Compound, Symmetry, System, Theory, Result
Pd2Ag2Al, I4/mmm, -, PBEsol, electronic DOS in a window of about ±0.2 eV centered on the Fermi energy 0.268 states/eV per atom; isotropic shear modulus μ (Hill approximation) 51.33 GPa; Hill Young's modulus E_H 138.0 GPa; C11 224.2 GPa; C12 91.98 GPa; C13 129.9 GPa
Pd1 Ti5, "P4/mmm, #123", -, r2SCAN, electronic DOS in a window of about ±0.2 eV centered on the Fermi energy 1.150 states/eV per atom; isotropic shear modulus μ (Hill approximation) 47.70 GPa; Hill Young's modulus E_H 127.2 GPa; C11 211.9 GPa; C12 56.79 GPa; C13 113.7 GPa
Cu1 Ta3, "Pm-3n, #223", -, TM, electronic DOS in a window of about ±0.2 eV centered on the Fermi energy 1.380 states/eV per atom
C1 Si3, "P3m1, #156", pressurized to 10 GPa, HISS, electronic DOS in a window of about ±0.2 eV centered on the Fermi energy 0.160 states/eV per atom; avg. Fermi velocity v_F 5.515 10⁵ m/s